| crystal | symmetry | system | theory | remark | result |
|---|---|---|---|---|---|
| famatinite-type Cu₃SbSe₄(0 0 1) slab | - | terminated by a half layer of Cu over 2 Se | r2SCAN | - | E_surf 0.37 J/m^2 |
| HgAg₂GeTe₂Se₂(1 0 0) slab | C2, No. 5 | terminated by Ag over Te, from the bulk band edges | HSE06 | - | ionisation energy 5.13 eV |
| monoclinic CuF2 | P21/c | (11-1) surface, ending in F over F and 2 Cu | r2SCAN | - | local moment on the copper atoms nearest the surface 0.74 μ_B |
| CdGeAsP(1 1 0) slab | I2₁2₁2₁, No. 24 | terminated by As over CdGe, from the bulk band edges | HSE06 | - | CBM depth below vacuum 4.27 eV |
| ordered Hf₀.₅Zr₀.₅O₂(1 1 1) slab | P1̄, No. 2 | terminated by O over O and O, from the bulk band edges | HSE06 | - | CBM depth below vacuum 2.51 eV |
| monoclinic aluminum niobate | - | aluminum–niobium anti-site defect pair, charge: 0 | r2SCAN | - | defect formation energy E_form of a closely spaced antisite pair 2.29 eV |
| MnSr₃N₄(0 1 0) slab | P1, No. 1 | terminated by Sr over Sr and SrN₃ | r2SCAN | - | E_vac − EF 2.31 eV |
| Mo2CrB2 | P4/mbm | (100) surface, ending in half a plane of Cr over B | r2SCAN | - | E_surf 3.23 J/m^2 |
| Cs₂IrCl₆ (cesium hexachloroiridate(IV)) | Fm3̄m, No. 225 | (3 3 1) slab, terminated by 2 Cl over CsCl | r2SCAN+rVV10 | - | local moment on the iridium atoms nearest the surface 0.58 μ_B |
| Sr4AlNbO8 | P21/c | (001) surface, ending in AlO over O and, on the other side, ending in Sr over O | r2SCAN | - | surface energy averaged over both terminations 1.09 J/m^2; average of the principal surface stresses (mean of both faces, tension positive) 0.4 N/m |
| ordered Zr₁.₅Ti₀.₅Bi(0 1 1) slab | Immm, No. 71 | terminated by a half layer of Ti over Bi | r2SCAN | - | outward displacement of the outermost Ti atoms relative to the slab centre -0.54 Å |
| Bi2MgSe4 | R-3m | F on Se's site, site 6c at 0 0 0.3, in the growth that favours it most | r2SCAN+rVV10 with HSE06 band edges | further charges may be stable | energy of defect formation with the Fermi level at the gap centre 1.57 eV |
| Rb₂Se₂ | P6̄2m, No. 189 | As_Se, Wyckoff site 4h, x = 1/3, y = 2/3, z = 0.2, optimal growth conditions for forming this defect | r2SCAN+rVV10 with HSE06 band edges | - | formation energy E_f of the defect with charge +1 for a Fermi level at the top of the valence band 1.47 eV; formation energy E_f of the defect with charge 0 for a Fermi level at the top of the valence band 2.01 eV; formation energy E_f of the defect with charge -1 for a Fermi level at the top of the valence band 3.82 eV |
| In₄GeS₄(1 0 0) slab | Pa3̄, No. 205 | terminated by S over 2 In, from the bulk band edges | r2SCAN | - | ionisation energy 6.18 eV |
| ZnSe (zinc selenide) | - | Va_Zn-Va_Zn pair | r2SCAN | v_Zn–v_Zn(0) can rearrange into a lower defect; the host may rearrange around v_Zn–v_Zn(0); v_Zn–v_Zn can rearrange into a lower defect | binding energy (energy released on pairing) for Va_Zn⁰ + Va_Zn⁰ -> (Va_Zn-Va_Zn)⁰ 0.85 eV |
| CuAlTeSe | Cc | self-trapped electron | r2SCAN | no self-trapped carrier was found | polaron self-trapping energy 0.00 eV |
| ordered MoSe₁.₅S₀.₅ | P3m1, No. 156 | Va_Se, Wyckoff position 1a (0, 0, 0.62) | HSE06 | further charges may be stable | charge-state transition level (0/−) referenced to the VBM 1.06 eV; charge-state transition level (0/−) under the CBM 0.15 eV |
| TaCoTe₃ | P2₁/m, No. 11 | - | r2SCAN+rVV10 | - | exfoliation energy per unit area 21.3 meV/Å²; E_exf per atom 80 meV per atom; single-layer electronic density of states at the Fermi energy 0.30 per eV per atom; monolayer work function 4.80 eV; net magnetic moment of the monolayer 1.66 μB per formula unit |
| C₁₂H₈Ca₂O₆(0 1 1) slab | P2₁/c, No. 14 | terminated by O (out of HO) over H, H (out of HO) and O, from the bulk band edges | r2SCAN+rVV10 | - | ionisation energy 5.73 eV |
| AlV₃C₂(101̄0) slab | P6₃/mmc, No. 194 | terminated by 0.5 Al (out of VAl) over V (out of VC), C (out of VC), VAl₀.₅ (out of VAl) and VC | r2SCAN | - | E_surf 2.20 J/m^2 |
| ordered In₀.₁₂₅Al₀.₈₇₅N | Cm, No. 8 | - | r2SCAN with HSE06 band edges | - | p-type doping limit above the VBM 0.13 eV; EC − EF at the n-type dopability limit 0.14 eV |
| Mo₂KO₂Cl₇(0 1 0) slab | C2/c, No. 15 | terminated by KCl₃ over 2 Cl and O₂Cl₂, from the bulk band edges | HSE06 | - | CBM depth below vacuum 4.44 eV |
| Gd₀.₆₂₅Ca₀.₃₇₅TiO₃ | Pnma, No. 62 | random substitutional alloy | HSE06 | - | calculated electronic band gap 0.87 eV |
| ZrGa₂Ba₃O₈(101̄0) slab | P3̄m1, No. 164 | terminated by BaGaO₂ over 2 O, from the bulk band edges | r2SCAN | - | ionisation energy 4.82 eV |
| AlGaTe₃ | Cc, No. 9 | Va_Ga | r2SCAN+rVV10 with HSE06 band edges | - | charge-state transition level (+/0) referenced to the VBM 0.29 eV; charge-state transition level (+/0) under the CBM 1.11 eV; charge-state transition level (0/−) referenced to the VBM 0.48 eV; charge-state transition level (0/−) under the CBM 0.92 eV; charge-state transition level (2−/3−) referenced to the VBM 1.29 eV; charge-state transition level (2−/3−) under the CBM 0.11 eV |
| Fe₂(SeO₃)₃ (ferric selenite) | P6₃/m, No. 176 | (101̄0) slab, terminated by O over Se and 2 O | r2SCAN+U | - | position of filled surface states above the valence band edge 0.71 eV; direction-averaged surface stress (tensile positive) -0.4 N/m |
| CaF₂ (calcium fluoride) | Fm3̄m, No. 225 | vacancy-assisted diffusion of substitutional Si on Ca sites, fluorite-type, neutral | r2SCAN | - | migration barrier for 3D percolation 1.60 eV |
| antiperovskite Pt₃SrP(1 0 0) slab | - | terminated by a half layer of SrPtP over 2 Pt | r2SCAN | - | outward displacement of the outermost Sr atoms relative to the slab centre 0.03 Å; outward displacement of the outermost P atoms relative to the slab centre -0.15 Å; outward displacement of the outermost Pt atoms relative to the slab centre -0.08 Å |
| LaSb₅O₁₂ | R3̄m, No. 166 | Hᵢ | DD-RSH-CAM | - | charge-state transition level (+/−) referenced to the VBM 4.81 eV; charge-state transition level (+/−) under the CBM 0.98 eV |
| monoclinic hafnia | P2₁/c, No. 14 | C_O-Sn_Hf pair | HSE06 | - | binding energy (energy released on pairing) for C_O⁴⁺ + Sn_Hf⁰ -> (C_O-Sn_Hf)⁴⁺ 0.70 eV; binding energy (energy released on pairing) for C_O²⁺ + Sn_Hf⁰ -> (C_O-Sn_Hf)²⁺ 1.32 eV; binding energy (energy released on pairing) for C_O²⁻ + Sn_Hf⁰ -> (C_O-Sn_Hf)²⁻ 0.96 eV |
| ScO (scandium monoxide) | Pmmn, No. 59 | - | r2SCAN | - | V/N 14.4 Å3/atom |
| AgMn3Cr8S16 | R3m | (10-14) surface, ending in Mn (out of AgMn) over 4 S and 4 Cr and, on the other side, ending in Ag (out of AgMn) over 4 S and Cr4S4 | r2SCAN | - | surface energy averaged over both terminations 0.76 J/m^2; average of the principal surface stresses (mean of both faces, tension positive) 0.0 N/m |